Simulation summary

amorphous SiO2 with 4.1 OH per 100 Å² of surface, reaction O-H* + TaCl5 → O-TaCl4* + HCl, 1.45 nm² surface unit cell, gas-phase pressure of 10 Pa / transition-state theory on rev-vdW-DF2//r²SCAN+rVV10 (remark: this method missed its lab check on sticking probabilities; a lower path may exist; one patch of a glass that a learned potential made; the saddle may be that of another motion; the slab has a lower form) / Arrhenius activation energy of the reaction from the adsorbed state at 250 °C: 0.67 eV / log10 k_fwd (k_fwd in s⁻¹, adsorbed reactant) at 250 °C: 8.6 / decadic logarithm of the reverse reaction rate constant, k in s⁻¹, at 250 °C: 7.7 / log10 of the reaction probability per impingement at T = 250 °C: -0.4